Compound  Case  Functional  Remark  Initial-state ΔBE(In 1s) vs. the In mean in the defect-free film [eV]  Initial-state chemical shift of the In 1s XPS binding energy from the same atom's defect-free value [eV]
amorphous indium-gallium oxide (3:1 In:Ga)  In atom (bonded to 6 O; 3.21 Å from the defect) at interstitial H (charge +1; as a hydroxyl; nearest metals In at 2.6 Å, In at 2.6 Å, Ga at 2.8 Å, In at 2.8 Å and In at 3.2 Å)  r²SCAN  not checked against measurements; a learned potential made the glass; includes a lasting rearrangement of the glass; without the cell's charged background, about 0.2 eV higher per unit of positive charge; with the core hole its sign may differ  -0.12  -0.02
low-density a-InGaZnO$_{4}$ (ρ = 5.53 g/cm³)  In atom (bonded to 4 O and 1 H; to 5 O without the defect; 1.92 Å from the defect) at an O vacancy holding one H (charge +1; as H on metal; the missing O was bonded to 2 In and 1 Ga; nearest metals In at 2.0 Å, In at 2.2 Å, Ga at 2.9 Å, Ga at 3.1 Å and Zn at 3.2 Å)  r²SCAN  not checked against measurements; a learned potential made the glass; without the cell's charged background, about 0.2 eV higher per unit of positive charge; with the core hole its sign may differ  0.44  0.16
amorphous multicomponent oxide with In, Ga and Zn cations in a mole ratio of 2:1:1  In atom (bonded to 6 O; 2.81 Å from the defect) at interstitial H (charge +1; as a hydroxyl; nearest metals In at 2.5 Å, Ga at 2.7 Å, In at 2.7 Å, In at 2.8 Å and In at 3.1 Å)  r²SCAN  not checked against measurements; a learned potential made the glass; without the cell's charged background, about 0.2 eV higher per unit of positive charge; with the core hole its sign may differ  -0.02  0.24
amorphous multicomponent oxide with In, Ga and Zn cations in a mole ratio of 10:1:1  In atom (bonded to 5 O; 3.83 Å from the defect) at an O vacancy holding one H (charge +1; as H on metal; the missing O was bonded to 2 In and 1 Ga; nearest metals Ga at 2.0 Å, In at 2.4 Å, In at 2.7 Å, In at 3.1 Å and In at 3.3 Å)  r²SCAN  not checked against measurements; a learned potential made the glass; without the cell's charged background, about 0.2 eV higher per unit of positive charge; with the core hole its sign may differ  -0.20  0.03